## bare Mo(110) versus AlN(0001), with NH2 on three in four of the top Al atoms and NH3 on the rest, initial uptake of MoCl5 after the inhibitor aniline (100 Pa; a full layer wherever it stays), precursor at 10 Pa
transition-state theory on r²SCAN+rVV10 (no better than guessing on published processes) results
remark: this method missed its lab check on sticking probabilities; first steps on ideal surfaces, not a film's selectivity; the limits are for a further step that takes 1 s or no time; this approach missed its lab check on selectivity; uptake on AlN may be too low
lower bound on the orders of magnitude by which uptake is faster on Mo(110) than on AlN at 400 °C: 1.8
lower bound on the orders of magnitude by which uptake is faster on Mo(110) than on AlN at 550 °C: 1.5
upper limit of log10 of the uptake rate on Mo(110) over that on AlN at 400 °C: 3.6
upper limit of log10 of the uptake rate on Mo(110) over that on AlN at 550 °C: 3.8